First-principles data

Calculations on the gas-phase oxidative addition Rh(EtCp) + NH3 → RhH(EtCp)(NH2) with transition-state theory with Eckart tunneling on PW6B95-D3(BJ)//ωB97X-D3(BJ) (remark: the same calculation in ωB97M-V missed its lab check on rates; needs a change of spin, so may be far slower; may be far slower at low pressure) yield a common logarithm of the limiting high-pressure second-order rate constant in cm³/(molecule·s) at 100 °C via the triplet pathway of -16.3, a common logarithm of the limiting high-pressure second-order rate constant in cm³/(molecule·s) at 200 °C via the triplet pathway of -15.8, a common logarithm of the limiting high-pressure second-order rate constant in cm³/(molecule·s) at 300 °C via the triplet pathway of -15.4 and a common logarithm of the limiting high-pressure second-order rate constant in cm³/(molecule·s) at 400 °C via the triplet pathway of -15.0.
With transition-state theory with Eckart tunneling on PBE0-D3(BJ)//ωB97X-D3(BJ), we obtain for the reaction of SnCl4 with SiHCl3 to form Sn(SiCl3)Cl3 and HCl in the gas phase (remark: not checked against measurements) a log10 of the high-pressure-limit rate constant (cm³ molecule⁻¹ s⁻¹) at 100 °C of -41.2, a log10 of the high-pressure-limit rate constant (cm³ molecule⁻¹ s⁻¹) at 200 °C of -35.6, a log10 of the high-pressure-limit rate constant (cm³ molecule⁻¹ s⁻¹) at 300 °C of -31.9 and a log10 of the high-pressure-limit rate constant (cm³ molecule⁻¹ s⁻¹) at 400 °C of -29.3.
With transition-state theory with Eckart tunneling on CCSD(T)//ωB97X-D3(BJ), we obtain for the bimolecular gas-phase exchange WOCl4 + SiH2I2 → WOCl3I + SiH2ClI (remark: not checked against measurements; its basis overbinds saddles with such heavy atoms, so the barrier is probably too low) a log10 of the high-pressure-limit rate constant (cm³ molecule⁻¹ s⁻¹) at 100 °C of -25.6, a log10 of the high-pressure-limit rate constant (cm³ molecule⁻¹ s⁻¹) at 200 °C of -23.5, a log10 of the high-pressure-limit rate constant (cm³ molecule⁻¹ s⁻¹) at 300 °C of -22.0 and a log10 of the high-pressure-limit rate constant (cm³ molecule⁻¹ s⁻¹) at 400 °C of -21.0.
Calculations on the bimolecular gas-phase exchange Ti(CH3)Cl3 + SiH2Cl2 → TiCl4 + SiH2ClCH3 with transition-state theory with Eckart tunneling on r²SCAN-D4//ωB97X-D3(BJ) (remark: not checked against measurements) yield a log10 of the high-pressure-limit rate constant (cm³ molecule⁻¹ s⁻¹) at 100 °C of -30.5, a log10 of the high-pressure-limit rate constant (cm³ molecule⁻¹ s⁻¹) at 200 °C of -27.5, a log10 of the high-pressure-limit rate constant (cm³ molecule⁻¹ s⁻¹) at 300 °C of -25.5 and a log10 of the high-pressure-limit rate constant (cm³ molecule⁻¹ s⁻¹) at 400 °C of -24.0.
With transition-state theory with Eckart tunneling on PW6B95-D3(BJ)//ωB97X-D3(BJ), we obtain for the bimolecular gas-phase exchange ZrCl4 + Si2H6 → ZrHCl3 + SiH3SiH2Cl (remark: not checked against measurements) a log10 of the high-pressure-limit rate constant (cm³ molecule⁻¹ s⁻¹) at 100 °C of -28.7, a log10 of the high-pressure-limit rate constant (cm³ molecule⁻¹ s⁻¹) at 200 °C of -25.7, a log10 of the high-pressure-limit rate constant (cm³ molecule⁻¹ s⁻¹) at 300 °C of -23.7 and a log10 of the high-pressure-limit rate constant (cm³ molecule⁻¹ s⁻¹) at 400 °C of -22.2.
With transition-state theory with Eckart tunneling on r²SCAN-D4//ωB97X-D3(BJ), we obtain for the bimolecular gas-phase exchange Zn(C2H5)2 + Si2H6 → ZnH(C2H5) + CH3CH2SiH2SiH3 (remark: not checked against measurements) a log10 of the high-pressure-limit rate constant (cm³ molecule⁻¹ s⁻¹) at 100 °C of -30.9, a log10 of the high-pressure-limit rate constant (cm³ molecule⁻¹ s⁻¹) at 200 °C of -27.6, a log10 of the high-pressure-limit rate constant (cm³ molecule⁻¹ s⁻¹) at 300 °C of -25.4 and a log10 of the high-pressure-limit rate constant (cm³ molecule⁻¹ s⁻¹) at 400 °C of -23.8.
With transition-state theory with Eckart tunneling on ωB97M-V//ωB97X-D3(BJ), we obtain for the protonolysis reaction Ga(CH3)3(g) + N2H4(g) → Ga(NH2NH)(CH3)2(g) + CH4(g) (remark: this method missed its lab check on rates) a log10 of the high-pressure-limit rate constant (cm³ molecule⁻¹ s⁻¹) at 100 °C of -22.7, a log10 of the high-pressure-limit rate constant (cm³ molecule⁻¹ s⁻¹) at 200 °C of -20.9, a log10 of the high-pressure-limit rate constant (cm³ molecule⁻¹ s⁻¹) at 300 °C of -19.7 and a log10 of the high-pressure-limit rate constant (cm³ molecule⁻¹ s⁻¹) at 400 °C of -18.7.
With transition-state theory with Eckart tunneling on PBE0-D3(BJ)//ωB97X-D3(BJ), we obtain for the gas-phase reaction HfCp2Cl2 + Si(OH)(CH3)(OSiH3)2 → Hf(OSi(CH3)(OSiH3)2)Cp2Cl + HCl (second reactant: a molecular model of a silanol beside a methyl; surface modeled: a low-k organosilicate) (remark: not checked against measurements; overstated, as the saddle lies below the reactants) a log10 of the high-pressure-limit rate constant (cm³ molecule⁻¹ s⁻¹) at 100 °C of -16.5, a log10 of the high-pressure-limit rate constant (cm³ molecule⁻¹ s⁻¹) at 200 °C of -16.8, a log10 of the high-pressure-limit rate constant (cm³ molecule⁻¹ s⁻¹) at 300 °C of -17.0 and a log10 of the high-pressure-limit rate constant (cm³ molecule⁻¹ s⁻¹) at 400 °C of -17.1.
With transition-state theory with Eckart tunneling on ωB97M-V//ωB97X-D3(BJ), we obtain for the bimolecular gas-phase exchange HfCl4 + Al(C2H5)3 → Hf(C2H5)Cl3 + Al(C2H5)2Cl (remark: not checked against measurements; a lower saddle may exist; overstated, as the saddle lies below the reactants) a log10 of the high-pressure-limit rate constant (cm³ molecule⁻¹ s⁻¹) at 100 °C of -13.0, a log10 of the high-pressure-limit rate constant (cm³ molecule⁻¹ s⁻¹) at 200 °C of -13.5, a log10 of the high-pressure-limit rate constant (cm³ molecule⁻¹ s⁻¹) at 300 °C of -13.7 and a log10 of the high-pressure-limit rate constant (cm³ molecule⁻¹ s⁻¹) at 400 °C of -13.9.
Calculations on the protonolysis reaction IrF6(g) + HI(g) → IrF5I(g) + HF(g) with transition-state theory with Eckart tunneling on PW6B95-D3(BJ)//ωB97X-D3(BJ) (remark: the same calculation in ωB97M-V missed its lab check on rates; overstated, as the saddle lies below the reactants; strong spin-orbit coupling is left out) yield a log10 of the high-pressure-limit rate constant (cm³ molecule⁻¹ s⁻¹) at 100 °C of -12.4, a log10 of the high-pressure-limit rate constant (cm³ molecule⁻¹ s⁻¹) at 200 °C of -12.3, a log10 of the high-pressure-limit rate constant (cm³ molecule⁻¹ s⁻¹) at 300 °C of -12.1 and a log10 of the high-pressure-limit rate constant (cm³ molecule⁻¹ s⁻¹) at 400 °C of -12.0.
Calculations on the gas-phase protolysis Si(CH3)3(N(CH3)2) + CH3OH → Si(CH3)3(OCH3) + HN(CH3)2 with transition-state theory with Eckart tunneling on PBE0-D3(BJ)//ωB97X-D3(BJ) (remark: the same calculation in ωB97M-V missed its lab check on rates) yield a log10 of the high-pressure-limit rate constant (cm³ molecule⁻¹ s⁻¹) at 100 °C of -25.1, a log10 of the high-pressure-limit rate constant (cm³ molecule⁻¹ s⁻¹) at 200 °C of -22.9, a log10 of the high-pressure-limit rate constant (cm³ molecule⁻¹ s⁻¹) at 300 °C of -21.5 and a log10 of the high-pressure-limit rate constant (cm³ molecule⁻¹ s⁻¹) at 400 °C of -20.5.
Calculations on the gas-phase reaction Mo(CO)5 + C6H5OH → MoH(OC6H5)(CO)5 (second reactant: a molecular model of a phenolic hydroxyl; surface modeled: an oxidised carbon mask, or a resist) with transition-state theory with Eckart tunneling on r²SCAN-D4//ωB97X-D3(BJ) (remark: not checked against measurements) yield a log10 of the high-pressure-limit rate constant (cm³ molecule⁻¹ s⁻¹) at 100 °C of -25.4, a log10 of the high-pressure-limit rate constant (cm³ molecule⁻¹ s⁻¹) at 200 °C of -23.3, a log10 of the high-pressure-limit rate constant (cm³ molecule⁻¹ s⁻¹) at 300 °C of -21.9 and a log10 of the high-pressure-limit rate constant (cm³ molecule⁻¹ s⁻¹) at 400 °C of -20.8.
With transition-state theory with Eckart tunneling on ωB97M-V//ωB97X-D3(BJ), we obtain for the gas-phase reaction CH3CH2SH + SiCl(OSiH3)3 → HCl + Si(OSiH3)3(SCH2CH3) (second reactant: a molecular model of a chloride; surface modeled: silica) (remark: not checked against measurements) a log10 of the high-pressure-limit rate constant (cm³ molecule⁻¹ s⁻¹) at 100 °C of -32.5, a log10 of the high-pressure-limit rate constant (cm³ molecule⁻¹ s⁻¹) at 200 °C of -29.2, a log10 of the high-pressure-limit rate constant (cm³ molecule⁻¹ s⁻¹) at 300 °C of -27.1 and a log10 of the high-pressure-limit rate constant (cm³ molecule⁻¹ s⁻¹) at 400 °C of -25.5.
Calculations on the gas-phase abstraction Ru(PhEt)(chd) + OH → Ru(cyclo[C(CH2CH2)CHCHCHCHCH])(chd) + H2O (PhEt: ethylbenzene, chd: 1,3-cyclohexadiene) with transition-state theory with Eckart tunneling on r²SCAN-D4//ωB97X-D3(BJ) (remark: not checked against measurements; overstated, as the saddle lies below the reactants) yield a log10 of the high-pressure-limit rate constant (cm³ molecule⁻¹ s⁻¹) at 100 °C of -9.9, a log10 of the high-pressure-limit rate constant (cm³ molecule⁻¹ s⁻¹) at 200 °C of -10.6, a log10 of the high-pressure-limit rate constant (cm³ molecule⁻¹ s⁻¹) at 300 °C of -11.0 and a log10 of the high-pressure-limit rate constant (cm³ molecule⁻¹ s⁻¹) at 400 °C of -11.3.
Calculations on the gas-phase reaction Si(CH3)3(OCH3) + cyclo[OSiH2OSiH2OSiH2OSiH2] → Si(CH3)3(OSiH2OSiH2OSiH2OSiH2OCH3) (second reactant: a molecular model of a siloxane ring of four Si; surface modeled: silica) with transition-state theory with Eckart tunneling on PW6B95-D3(BJ)//ωB97X-D3(BJ) (remark: not checked against measurements) yield a log10 of the high-pressure-limit rate constant (cm³ molecule⁻¹ s⁻¹) at 100 °C of -31.0, a log10 of the high-pressure-limit rate constant (cm³ molecule⁻¹ s⁻¹) at 200 °C of -28.1, a log10 of the high-pressure-limit rate constant (cm³ molecule⁻¹ s⁻¹) at 300 °C of -26.2 and a log10 of the high-pressure-limit rate constant (cm³ molecule⁻¹ s⁻¹) at 400 °C of -24.8.
Calculations on the gas-phase ligand exchange Pt(MeCp)(CH3)3 + BH3 → PtH(MeCp)(CH3)2 + BH2CH3 with transition-state theory with Eckart tunneling on r²SCAN-D4//ωB97X-D3(BJ) (remark: not checked against measurements) yield a log10 of the high-pressure-limit rate constant (cm³ molecule⁻¹ s⁻¹) at 100 °C of -20.7, a log10 of the high-pressure-limit rate constant (cm³ molecule⁻¹ s⁻¹) at 200 °C of -19.3, a log10 of the high-pressure-limit rate constant (cm³ molecule⁻¹ s⁻¹) at 300 °C of -18.4 and a log10 of the high-pressure-limit rate constant (cm³ molecule⁻¹ s⁻¹) at 400 °C of -17.7.
Calculations on the gas-phase silylation Ru(acac)2(CO)2 + SiH4 → Ru(SiH3)(acac)(CO)2 + Hacac (Hacac: acetylacetone (enol), acac: acetylacetonate) with transition-state theory with Eckart tunneling on PW6B95-D3(BJ)//ωB97X-D3(BJ) (remark: not checked against measurements; part of the path wasn't followed, so the barrier may be higher) yield a log10 of the high-pressure-limit rate constant (cm³ molecule⁻¹ s⁻¹) at 100 °C of -27.0, a log10 of the high-pressure-limit rate constant (cm³ molecule⁻¹ s⁻¹) at 200 °C of -24.1, a log10 of the high-pressure-limit rate constant (cm³ molecule⁻¹ s⁻¹) at 300 °C of -22.2 and a log10 of the high-pressure-limit rate constant (cm³ molecule⁻¹ s⁻¹) at 400 °C of -20.8.
Calculations on the gas-phase reaction MoO2Br2 + Si(CH3)(OSiH3)3 → MoO2(CH3)Br + SiBr(OSiH3)3 (second reactant: a molecular model of a methyl; surface modeled: a low-k organosilicate) with transition-state theory with Eckart tunneling on PBE0-D3(BJ)//ωB97X-D3(BJ) (ωB97X-V for some structures) (remark: not checked against measurements; another of the model's groups binds in the highest saddle, which may lie too low) yield a log10 of the high-pressure-limit rate constant (cm³ molecule⁻¹ s⁻¹) at 100 °C of -41.0, a log10 of the high-pressure-limit rate constant (cm³ molecule⁻¹ s⁻¹) at 200 °C of -35.9, a log10 of the high-pressure-limit rate constant (cm³ molecule⁻¹ s⁻¹) at 300 °C of -32.5 and a log10 of the high-pressure-limit rate constant (cm³ molecule⁻¹ s⁻¹) at 400 °C of -30.1.
Calculations on the reaction of ZnCl2 with Si2H6 to form Zn(SiH3)Cl and SiH3Cl in the gas phase with transition-state theory with Eckart tunneling on PW6B95-D3(BJ)//ωB97X-D3(BJ) (remark: not checked against measurements) yield a log10 of the high-pressure-limit rate constant (cm³ molecule⁻¹ s⁻¹) at 100 °C of -28.3, a log10 of the high-pressure-limit rate constant (cm³ molecule⁻¹ s⁻¹) at 200 °C of -25.1, a log10 of the high-pressure-limit rate constant (cm³ molecule⁻¹ s⁻¹) at 300 °C of -23.0 and a log10 of the high-pressure-limit rate constant (cm³ molecule⁻¹ s⁻¹) at 400 °C of -21.4.
With transition-state theory with Eckart tunneling on CCSD(T)//ωB97X-D3(BJ), we obtain for the formation of MoH(SiH3)I4 from MoI4 and SiH4 by gas-phase oxidative addition (remark: the same calculation in ωB97M-V missed its lab check on rates; part of the path wasn't followed, so the barrier may be higher; needs a change of spin, so may be far slower; may be far slower at low pressure; a path in another spin may be far faster; its basis overbinds saddles with such heavy atoms, so the barrier is probably too low) a log10 of the high-pressure-limit rate constant (cm³ molecule⁻¹ s⁻¹) for the singlet pathway at 100 °C of -33.1, a log10 of the high-pressure-limit rate constant (cm³ molecule⁻¹ s⁻¹) for the singlet pathway at 200 °C of -28.8, a log10 of the high-pressure-limit rate constant (cm³ molecule⁻¹ s⁻¹) for the singlet pathway at 300 °C of -26.0 and a log10 of the high-pressure-limit rate constant (cm³ molecule⁻¹ s⁻¹) for the singlet pathway at 400 °C of -24.0.
Calculations on the reaction of NiCl2 with SiH4 to form Ni(SiH3)Cl and HCl in the gas phase with transition-state theory with Eckart tunneling on PBE0-D3(BJ)//ωB97X-D3(BJ) (remark: not checked against measurements) yield a log10 of the high-pressure-limit rate constant (cm³ molecule⁻¹ s⁻¹) at 100 °C of -24.4, a log10 of the high-pressure-limit rate constant (cm³ molecule⁻¹ s⁻¹) at 200 °C of -21.5, a log10 of the high-pressure-limit rate constant (cm³ molecule⁻¹ s⁻¹) at 300 °C of -19.6 and a log10 of the high-pressure-limit rate constant (cm³ molecule⁻¹ s⁻¹) at 400 °C of -18.3.
With transition-state theory with Eckart tunneling on PW6B95-D3(BJ)//ωB97X-D3(BJ), we obtain for the vapor-phase abstraction reaction of AlF3 with hydrogen atoms producing AlF2 and HF a log10 of the high-pressure-limit rate constant (cm³ molecule⁻¹ s⁻¹) at 100 °C of -20.6, a log10 of the high-pressure-limit rate constant (cm³ molecule⁻¹ s⁻¹) at 200 °C of -18.4, a log10 of the high-pressure-limit rate constant (cm³ molecule⁻¹ s⁻¹) at 300 °C of -16.9 and a log10 of the high-pressure-limit rate constant (cm³ molecule⁻¹ s⁻¹) at 400 °C of -15.9.
Calculations on the protonolysis reaction AlF3(g) + H2O2(g) → Al(OOH)F2(g) + HF(g) with transition-state theory with Eckart tunneling on PBE0-D3(BJ)//ωB97X-D3(BJ) (remark: the same calculation in ωB97M-V missed its lab check on rates; overstated, as the saddle lies below the reactants; the pair may be trapped as a complex) yield a log10 of the high-pressure-limit rate constant (cm³ molecule⁻¹ s⁻¹) at 100 °C of -13.9, a log10 of the high-pressure-limit rate constant (cm³ molecule⁻¹ s⁻¹) at 200 °C of -13.6, a log10 of the high-pressure-limit rate constant (cm³ molecule⁻¹ s⁻¹) at 300 °C of -13.4 and a log10 of the high-pressure-limit rate constant (cm³ molecule⁻¹ s⁻¹) at 400 °C of -13.3.
With transition-state theory with Eckart tunneling on ωB97M-V//ωB97X-D3(BJ), we obtain for WO2Cl2 + SiH4 → WO(SiH3)(OH)Cl2 (addition, gas phase) (remark: not checked against measurements; may be far slower at low pressure) a log10 of the high-pressure-limit rate constant (cm³ molecule⁻¹ s⁻¹) at 100 °C of -36.0, a log10 of the high-pressure-limit rate constant (cm³ molecule⁻¹ s⁻¹) at 200 °C of -31.3, a log10 of the high-pressure-limit rate constant (cm³ molecule⁻¹ s⁻¹) at 300 °C of -28.1 and a log10 of the high-pressure-limit rate constant (cm³ molecule⁻¹ s⁻¹) at 400 °C of -25.8.
With transition-state theory with Eckart tunneling on PW6B95-D3(BJ)//ωB97X-D3(BJ), we obtain for the bimolecular gas-phase exchange WOF4 + Al(CH3)3 → WO(CH3)F3 + Al(CH3)2F (remark: not checked against measurements; overstated, as the saddle lies below the reactants) a log10 of the high-pressure-limit rate constant (cm³ molecule⁻¹ s⁻¹) at 100 °C of -9.7, a log10 of the high-pressure-limit rate constant (cm³ molecule⁻¹ s⁻¹) at 200 °C of -10.4, a log10 of the high-pressure-limit rate constant (cm³ molecule⁻¹ s⁻¹) at 300 °C of -11.1 and a log10 of the high-pressure-limit rate constant (cm³ molecule⁻¹ s⁻¹) at 400 °C of -11.6.
With transition-state theory with Eckart tunneling on r²SCAN-D4//ωB97X-D3(BJ), we obtain for the protonolysis reaction TaCl5(g) + H2O2(g) → Ta(OOH)Cl4(g) + HCl(g) (remark: the same calculation in ωB97M-V missed its lab check on rates) a log10 of the high-pressure-limit rate constant (cm³ molecule⁻¹ s⁻¹) at 100 °C of -14.1, a log10 of the high-pressure-limit rate constant (cm³ molecule⁻¹ s⁻¹) at 200 °C of -14.1, a log10 of the high-pressure-limit rate constant (cm³ molecule⁻¹ s⁻¹) at 300 °C of -14.0 and a log10 of the high-pressure-limit rate constant (cm³ molecule⁻¹ s⁻¹) at 400 °C of -13.9.
With transition-state theory with Eckart tunneling on r²SCAN-D4//ωB97X-D3(BJ), we obtain for the gas-phase protolysis WOCl4 + (CH3)3CNH2 → WO((CH3)3CNH)Cl3 + HCl (remark: the same calculation in ωB97M-V missed its lab check on rates) a log10 of the high-pressure-limit rate constant (cm³ molecule⁻¹ s⁻¹) at 100 °C of -18.5, a log10 of the high-pressure-limit rate constant (cm³ molecule⁻¹ s⁻¹) at 200 °C of -17.8, a log10 of the high-pressure-limit rate constant (cm³ molecule⁻¹ s⁻¹) at 300 °C of -17.4 and a log10 of the high-pressure-limit rate constant (cm³ molecule⁻¹ s⁻¹) at 400 °C of -17.0.
With transition-state theory with Eckart tunneling on PW6B95-D3(BJ)//ωB97X-D3(BJ), we obtain for the gas-phase silylation MoH2Cp2 + SiH4 → MoH(SiH3)Cp2 + H2 (remark: not checked against measurements) a log10 of the high-pressure-limit rate constant (cm³ molecule⁻¹ s⁻¹) at 100 °C of -39.8, a log10 of the high-pressure-limit rate constant (cm³ molecule⁻¹ s⁻¹) at 200 °C of -34.3, a log10 of the high-pressure-limit rate constant (cm³ molecule⁻¹ s⁻¹) at 300 °C of -30.7 and a log10 of the high-pressure-limit rate constant (cm³ molecule⁻¹ s⁻¹) at 400 °C of -28.2.
Calculations on the gas-phase reaction CH3C(O)OH + cyclo[OSiH2OSiH2OSiH2OSiH2] → CH3C(O)OSiH2OSiH2OSiH2OSiH2OH (second reactant: a molecular model of a siloxane ring of four Si; surface modeled: silica) with transition-state theory with Eckart tunneling on PBE0-D3(BJ)//ωB97X-D3(BJ) (remark: not checked against measurements) yield a log10 of the high-pressure-limit rate constant (cm³ molecule⁻¹ s⁻¹) at 100 °C of -21.8, a log10 of the high-pressure-limit rate constant (cm³ molecule⁻¹ s⁻¹) at 200 °C of -20.5, a log10 of the high-pressure-limit rate constant (cm³ molecule⁻¹ s⁻¹) at 300 °C of -19.6 and a log10 of the high-pressure-limit rate constant (cm³ molecule⁻¹ s⁻¹) at 400 °C of -19.0.
With transition-state theory with Eckart tunneling on PBE0-D3(BJ)//ωB97X-D3(BJ), we obtain for the gas-phase protolysis MoCl4 + N2H4 → Mo(NH2NH)Cl3 + HCl (remark: the same calculation in ωB97M-V missed its lab check on rates; overstated, as the saddle lies below the reactants) a log10 of the high-pressure-limit rate constant (cm³ molecule⁻¹ s⁻¹) at 100 °C of -11.1, a log10 of the high-pressure-limit rate constant (cm³ molecule⁻¹ s⁻¹) at 200 °C of -11.7, a log10 of the high-pressure-limit rate constant (cm³ molecule⁻¹ s⁻¹) at 300 °C of -12.1 and a log10 of the high-pressure-limit rate constant (cm³ molecule⁻¹ s⁻¹) at 400 °C of -12.3.
With transition-state theory with Eckart tunneling on PBE0-D3(BJ)//ωB97X-D3(BJ) (ωB97X-V for some structures), we obtain for the gas-phase reaction MoOF4 + SiH(OSiH3)3 → MoH(O)F3 + SiF(OSiH3)3 (second reactant: a molecular model of a hydride; surface modeled: silica) (remark: not checked against measurements; part of the path wasn't followed, so the barrier may be higher) a log10 of the high-pressure-limit rate constant (cm³ molecule⁻¹ s⁻¹) at 100 °C of -24.3, a log10 of the high-pressure-limit rate constant (cm³ molecule⁻¹ s⁻¹) at 200 °C of -22.5, a log10 of the high-pressure-limit rate constant (cm³ molecule⁻¹ s⁻¹) at 300 °C of -21.2 and a log10 of the high-pressure-limit rate constant (cm³ molecule⁻¹ s⁻¹) at 400 °C of -20.3.
Calculations on the gas-phase oxidative addition Cu(hfac) + Si2H6 → Cu(SiH3)2(hfac) (hfac: hexafluoroacetylacetonate) with transition-state theory with Eckart tunneling on ωB97M-V//ωB97X-D3(BJ) (remark: this method missed its lab check on rates; in ωB97M-V at 300 °C it's limited by collisions, so only an upper bound; overstated, as the saddle lies below the reactants; may be far slower at low pressure) yield a log10 of the high-pressure-limit rate constant (cm³ molecule⁻¹ s⁻¹) at 100 °C of -9.5, a log10 of the high-pressure-limit rate constant (cm³ molecule⁻¹ s⁻¹) at 200 °C of -9.5, a log10 of the high-pressure-limit rate constant (cm³ molecule⁻¹ s⁻¹) at 300 °C of -9.4 and a log10 of the high-pressure-limit rate constant (cm³ molecule⁻¹ s⁻¹) at 400 °C of -9.5.